Compound  Space group  Case  Method  Remark  Result
IGZO  P2/m  Oᵢ-Hᵢ pair, cation-ordered structure, total magnetic moment 1 μB for q = +2 and 0 μB for q = +1, metastable configuration at q = +1  DFT (r2SCAN)  the pair isn't bound at some charges; one vibration describes it poorly; one charge would lose its carrier to a band; from an extrapolated curve; such barriers missed their lab check, and real ones can be far lower  non-radiative electron-capture barrier by Marcus theory, starting from charge state +2 0.28 eV; classical barrier to hole trapping by the defect in charge state +1, from configuration-coordinate curves 0.70 eV; Marcus hole-capture barrier, q = +1 0.50 eV
silicon-I  -  Geᵢ center, total magnetic moment 0 μB for q = 0 and 1 μB for q = -1  DD-r²SCAN  such barriers missed their lab check, and real ones can be far lower  non-radiative electron-capture barrier by Marcus theory, starting from charge state 0 0.00 eV
β-gallium oxide  C2/m  As_O center, 4-coordinate O site, mean O–Ga bond length 2.01 Å, spin-only moments 0 μB (charge +5) and 1 μB (charge +4)  hybrid DFT (HSE06)  it has rearranged away from the named sites; the same atoms are lower as another defect; one charge is never the lowest (negative U); an unsure charge correction; the carrier changes its orbital on the way; the host also self-traps holes; from an extrapolated curve; such barriers missed their lab check, and real ones can be far lower  Marcus hole-capture barrier, q = +4 0.05 eV
4H-silicon carbide  -  Feᵢ center, total magnetic moment 2 μB for q = 0 and 1 μB for q = -1  hybrid DFT (HSE06)  such barriers missed their lab check, and real ones can be far lower  non-radiative electron-capture barrier by Marcus theory, starting from charge state 0 0.00 eV
beta-silicon nitride  P6₃/m  Ptᵢ center, total magnetic moment 1 μB for q = +1 and 0 μB for q = 0  DD-r²SCAN  other motions may carry the capture; the carrier changes its orbital on the way; one vibration describes it poorly; such barriers missed their lab check, and real ones can be far lower  non-radiative electron-capture barrier by Marcus theory, starting from charge state +1 1.97 eV
baddeleyite-type hafnium oxide  -  N_O center, 3-coordinate O site, mean O–Hf bond length 2.08 Å, spin-only moments 0 μB (charge +1) and 1 μB (charge 0)  hybrid DFT (HSE06)  one charge is never the lowest (negative U); a lower electronic state was found; one vibration describes it poorly; the host also self-traps holes; from an extrapolated curve; such barriers missed their lab check, and real ones can be far lower  Marcus hole-capture barrier, q = 0 0.17 eV
monoclinic zirconia  P2₁/c  Li_Zr center, total magnetic moment 1 μB for q = 0 and 0 μB for q = -1  DFT (r2SCAN)  from an extrapolated curve; such barriers missed their lab check, and real ones can be far lower  non-radiative electron-capture barrier by Marcus theory, starting from charge state 0 0.86 eV
quartz (silica)  P3₂21  Oᵢ-Hᵢ pair, spin state with total moment 1 μB for defect charge 0 and 0 μB for defect charge -1, metastable form of the defect at charge 0  DD-r²SCAN  other motions may carry the capture; the carrier moves to other atoms on the way, and a lower barrier may exist; one vibration describes it poorly; such barriers missed their lab check, and real ones can be far lower  Marcus hole-capture barrier, q = -1 0.28 eV
zinc-blende SiGe  F-43m  Ga on Si's site next to a vacancy of Si, an ordered alloy, net spin 0 μB at charge +1 and 1 μB at charge 0  hybrid DFT (HSE06)  the same atoms are lower as another defect; the carrier changes its orbital on the way; such barriers missed their lab check, and real ones can be far lower  non-radiative electron-capture barrier by Marcus theory, starting from charge state +1 1.60 eV; classical barrier to hole trapping by the defect in charge state 0, from configuration-coordinate curves 0.00 eV; Marcus hole-capture barrier, q = 0 0.00 eV
diamond-cubic Ge  Fd-3m  Ag on Ge's site, net spin 0 μB at charge +1 and 1 μB at charge 0  DD-r²SCAN  the spin is unsure; depends on the cell's size; such barriers missed their lab check, and real ones can be far lower  non-radiative electron-capture barrier by Marcus theory, starting from charge state +1 2.24 eV; Marcus hole-capture barrier, q = 0 0.01 eV
HfZrO4  Pc  Cu on Hf's site, net spin 3 μB at charge 0 and 2 μB at charge -1  HISS  the same atoms are lower as another defect; the spin is unsure; a lower electronic state was found; a real capture probably passes through an excited state; such barriers missed their lab check, and real ones can be far lower  non-radiative electron-capture barrier by Marcus theory, starting from charge state 0 2.49 eV
wurtzite gallium nitride  -  v_Ga-B_Ga pair, spin state with total moment 3 μB for defect charge 0 and 2 μB for defect charge -1, metastable form of the defect at charge -1  HISS  the spin is unsure; such barriers missed their lab check, and real ones can be far lower  non-radiative electron-capture barrier by Marcus theory, starting from charge state 0 0.77 eV; Marcus hole-capture barrier, q = -1 0.48 eV
zinc-blende gallium arsenide  -  Cr_Ga center, total magnetic moment 3 μB for q = 0 and 4 μB for q = -1  DD-r²SCAN  such barriers missed their lab check, and real ones can be far lower  non-radiative electron-capture barrier by Marcus theory, starting from charge state 0 0.44 eV; Marcus hole-capture barrier, q = -1 0.74 eV